PbSnSSe [R3m, No. 160] / DFT (PBEsol) / lowest zone-center optical phonon frequency (negative if imaginary) 41.86 cm⁻¹
Ta₂MoCN₂ [Amm2, No. 38] / SevenNet-l3i5 (machine-learned potential) / lowest zone-center optical phonon frequency (negative if imaginary) 28.28 cm⁻¹
GaAlAsBi [R3m, No. 160] / PET-OMat-S (machine-learned potential) / lowest zone-center optical phonon frequency (negative if imaginary) 42.50 cm⁻¹
RuPtGeSi [P2₁, No. 4] / PET-OMat-S (machine-learned potential) / lowest zone-center optical phonon frequency (negative if imaginary) 57.18 cm⁻¹
NbSiC₂ [R3m, No. 160] / DFT (PBEsol) / lowest zone-center optical phonon frequency (negative if imaginary) 137.2 cm⁻¹
ordered Cd₀.₅Hg₀.₅Cl₂ [C2/m, No. 12] / PET-OMat-S+D3(BJ) (machine-learned potential) / lowest zone-center optical phonon frequency (negative if imaginary) 35.46 cm⁻¹
Hf2ZrMoPb2 [Immm] / PET-MAD-S 1.6 (machine-learned potential) (remark: doubtful: it relaxed to a cell whose proportions differ from the given one's by over 8%) / lowest zone-center optical phonon frequency (negative if imaginary) 43.58 cm⁻¹
LaYGeI2 [R3m] / DFT (LDA) / lowest zone-center optical phonon frequency (negative if imaginary) 58.65 cm⁻¹
CoCuAl₃ [P3m1, No. 156] / DFT (LDA) / lowest zone-center optical phonon frequency (negative if imaginary) 186.9 cm⁻¹
CoCu [R-3m, No. 166] / EAM (force field) / lowest zone-center optical phonon frequency (negative if imaginary) 121.7 cm⁻¹
Hf₃ZrSSe₇ [Cm, No. 8] / PET-MAD-S 1.6+D3(BJ) (machine-learned potential) / lowest zone-center optical phonon frequency (negative if imaginary) 55.52 cm⁻¹
ordered Ta₀.₅Nb₀.₅N [P-6m2, No. 187] / PET-OMat-S (machine-learned potential) / lowest zone-center optical phonon frequency (negative if imaginary) 159.0 cm⁻¹
ordered InP₀.₆Sb₀.₄ [I-4m2, No. 119] / DFT (PBEsol) / lowest zone-center optical phonon frequency (negative if imaginary) 33.76 cm⁻¹
PtNiGeSi [Pmn2₁, No. 31] / PET-OMat-S (machine-learned potential) / lowest zone-center optical phonon frequency (negative if imaginary) 67.17 cm⁻¹
RhCo [P-6m2] / DFT (PBEsol) / lowest zone-center optical phonon frequency (negative if imaginary) 160.4 cm⁻¹
BaSbBr [Fdd2, No. 43] / PET-OMat-S+D3(BJ) (machine-learned potential) / lowest zone-center optical phonon frequency (negative if imaginary) 38.27 cm⁻¹
ordered PtGe₀.₅Si₀.₅ [P2₁/m, No. 11] / MACE-MPA-0 (machine-learned potential) / lowest zone-center optical phonon frequency (negative if imaginary) 29.88 cm⁻¹
ordered Mg₀.₆Zn₀.₄O [C2/m, No. 12] / SevenNet-l3i5 (machine-learned potential) / lowest zone-center optical phonon frequency (negative if imaginary) 129.5 cm⁻¹
ScTaGe4 [F222] / MACE-MPA-0 (machine-learned potential) / lowest zone-center optical phonon frequency (negative if imaginary) 77.25 cm⁻¹
TiMoFe₂ [P4/mmm, No. 123] / EAM (force field) / lowest zone-center optical phonon frequency (negative if imaginary) 166.0 cm⁻¹
AuSbTe₂ [R3m, No. 160] / DFT (PBEsol) / lowest zone-center optical phonon frequency (negative if imaginary) 76.44 cm⁻¹
In₂CTe [R3m, No. 160] / PET-OMat-S (machine-learned potential) / lowest zone-center optical phonon frequency (negative if imaginary) 53.49 cm⁻¹
Ga₅P₂As₂Sb [Cm, No. 8] / PET-MAD-S 1.6 (machine-learned potential) / lowest zone-center optical phonon frequency (negative if imaginary) 63.75 cm⁻¹
LaY [P3m1] / DFT (PBE) / lowest zone-center optical phonon frequency (negative if imaginary) 38.74 cm⁻¹